First-principles data

(1 0 1)-oriented tetragonal Rh$_2$LaB$_2$C surface (No. 139), a half layer of La termination above Rh by DFT-r2SCAN → surface energy 1.88 J/m²